First-principles data

formula	space group	system	theory	result
TiYSbO6	P312	-	r2SCAN+rVV10	average volume per atom 12.4 Å³/atom
chalcopyrite AgAlS2	I-42d	-	r2SCAN	bulk modulus K 70 GPa
Be5SeS4	R3m	-	HSE06+D3	ΔEf -1.14 eV/atom
Nb3S4	P63/m	-	r2SCAN+rVV10	average volume per atom 19.3 Å³/atom
CsSc12Te15	P-62m	-	r2SCAN+rVV10	modulus of rigidity 15 GPa; Young's modulus of elasticity 38 GPa
Ge3N4	P31c	-	a calculation of effective masses (r2SCAN on HSE06's structure, without spin-orbit coupling)	electron density-of-states effective mass 0.26 m₀; DOS effective mass md* for holes 5.96 m₀; mean hole effective mass mh* 1.48 m₀; smallest vertical gap to the next band up among states near the conduction band edge 1.54 eV; smallest principal value of the conduction-band effective mass tensor 0.26 m₀; electron effective mass in the heaviest direction 0.27 m₀
Y2O6	P-1	-	r2SCAN	ρ_calc 5.04 g/cm3; decomposition energy ΔEd (compound minus competing phases) 173 meV per atom; cohesive energy 5.42 eV/atom
ZnMgGeSeBrCl3	P3m1	S_Cl	r2SCAN+rVV10, against HSE06's band edges	dopant acceptor ionization energy EA − EV 0.32 eV; deepest defect transition level, from the nearer of the VBM and CBM 0.32 eV
Sr4Ba2C9	C2/m	-	r2SCAN	total magnetic moment per atom 0.00 μB per atom
Ba2C20F3	Pmmm	-	r2SCAN	modulus of rigidity 67 GPa; Young's modulus of elasticity 163 GPa
W2HfO8	P-31c	-	HSE06	calculated minimum direct band gap 5.14 eV; calculated band gap with SOC 4.93 eV
AlAsO4	I41md	-	r2SCAN	modulus of rigidity 152 GPa; Young's modulus of elasticity 375 GPa